Calculated properties

## CeAgCsCl6 in P-31c, no. 163
r2SCAN+rVV10 results
electrons per atom (filled shells, Cs 5p): 6.0
band centre from the valence band top (filled shells, Cs 5p): -6.86 eV
electrons per atom (filled shells, Ag 4d): 9.9
band centre from the valence band top (filled shells, Ag 4d): -1.63 eV
electrons per atom (filled shells, Ce 5d): 1.9
electrons per atom (filled shells, Ce 4f): 1.0

## Pb3CoZr5 in P6_3/mcm, no. 193
r²SCAN results
electrons per atom (filled shells, Pb 6p): 3.0
band centre from the Fermi level (filled shells, Pb 6p): -2.60 eV

## La2RhPd3Ge4 in P-4m2
r²SCAN results
electrons per atom (filled shells, Pd 4d): 9.2
band centre from the Fermi level (filled shells, Pd 4d): -3.79 eV
electrons per atom (filled shells, Ge 4s): 1.4
band centre from the Fermi level (filled shells, Ge 4s): -8.89 eV
electrons per atom (filled shells, Ge 4p): 2.7
band centre from the Fermi level (filled shells, Ge 4p): -3.24 eV

## quadruple perovskite Mn4Cu3PrO12
r2SCAN+U results
electrons per atom (filled shells, O 2p): 5.0
band centre from the Fermi level (filled shells, O 2p): -4.05 eV

## Cs3K2CuP2 in R-3m
r2SCAN+rVV10 results
electrons per atom (filled shells, Cs 5p): 5.9
band centre from the valence band top (filled shells, Cs 5p): -10.09 eV
electrons per atom (filled shells, K 3p): 6.0
band centre from the valence band top (filled shells, K 3p): -15.11 eV
electrons per atom (filled shells, Cu 3d): 9.8
band centre from the valence band top (filled shells, Cu 3d): -2.02 eV

## TiPrKO4 in P4/nmm, no. 129
r²SCAN results
electrons per atom (filled shells, K 3p): 6.0
band centre from the valence band top (filled shells, K 3p): -11.75 eV
electrons per atom (filled shells, Pr 5d): 1.2
band centre from the valence band top (filled shells, Pr 5d): -2.01 eV
electrons per atom (filled shells, Ti 3d): 2.0
band centre from the valence band top (filled shells, Ti 3d): -2.82 eV

## AlAg3F6 in P2_1/c, no. 14
r²SCAN results
electrons per atom (filled shells, Ag 4d): 10
band centre from the valence band top (filled shells, Ag 4d): -0.72 eV
electrons per atom (filled shells, Al 3p): 0.5
band centre from the valence band top (filled shells, Al 3p): -5.15 eV
electrons per atom (filled shells, F 2p): 5.7
band centre from the valence band top (filled shells, F 2p): -4.02 eV

## Ba2Ca12Ga7 in P-6
r²SCAN results
electrons per atom (filled shells, Ba 5p): 6.0
band centre from the Fermi level (filled shells, Ba 5p): -14.12 eV
electrons per atom (filled shells, Ga 4s): 1.7
band centre from the Fermi level (filled shells, Ga 4s): -5.63 eV
electrons per atom (filled shells, Ga 4p): 3.5
band centre from the Fermi level (filled shells, Ga 4p): -0.89 eV

## Ti4CoRh3 in P4/mmm
r²SCAN results
electrons per atom (filled shells, Ti 3d): 2.8
band centre from the Fermi level (filled shells, Ti 3d): -2.60 eV
electrons per atom (filled shells, Co 3d): 7.8
band centre from the Fermi level (filled shells, Co 3d): -2.77 eV
electrons per atom (filled shells, Rh 4d): 8.3
band centre from the Fermi level (filled shells, Rh 4d): -3.55 eV

## PdNi3O6 in R3, no. 146
r2SCAN+U results
electrons per atom (filled shells, Ni 3d): 8.1
band centre from the valence band top (filled shells, Ni 3d): -3.47 eV
electrons per atom (filled shells, Pd 4d): 7.9
band centre from the valence band top (filled shells, Pd 4d): -4.08 eV
electrons per atom (filled shells, O 2p): 5.0
band centre from the valence band top (filled shells, O 2p): -3.77 eV

## MnRhPdSn in I-4m2
r²SCAN results
electrons per atom (filled shells, Sn 5s): 1.4
band centre from the Fermi level (filled shells, Sn 5s): -8.70 eV
electrons per atom (filled shells, Sn 5p): 2.9
band centre from the Fermi level (filled shells, Sn 5p): -4.25 eV

## SrGeSeO6 in P-31c, no. 163
r²SCAN results
electrons per atom (filled shells, Ge 4s): 0.6
band centre from the valence band top (filled shells, Ge 4s): -7.33 eV
electrons per atom (filled shells, Ge 4p): 1.0
band centre from the valence band top (filled shells, Ge 4p): -4.24 eV
electrons per atom (filled shells, Se 4p): 1.4
band centre from the valence band top (filled shells, Se 4p): -5.81 eV

## Mg3Li12Si4 in I-43d, no. 220
r²SCAN results
electrons per atom (filled shells, Si 3p): 4.3
band centre from the Fermi level (filled shells, Si 3p): -2.28 eV

## AlIn2La9 in P4/mmm, no. 123
r²SCAN results
electrons per atom (filled shells, In 5p): 2.1
band centre from the Fermi level (filled shells, In 5p): -1.20 eV
electrons per atom (filled shells, Al 3p): 2.1
band centre from the Fermi level (filled shells, Al 3p): -1.17 eV

## C8H10Br3NO8Pb in P-1
r2SCAN+rVV10 results
electrons per atom (filled shells, Br 4p): 5.0
band centre from the valence band top (filled shells, Br 4p): -3.17 eV

## Hf7B4C4 in Immm, no. 71
r²SCAN results
electrons per atom (filled shells, Hf 5d): 2.8
electrons per atom (filled shells, B 2p): 2.5
electrons per atom (filled shells, C 2p): 3.4
band centre from the Fermi level (filled shells, C 2p): -3.21 eV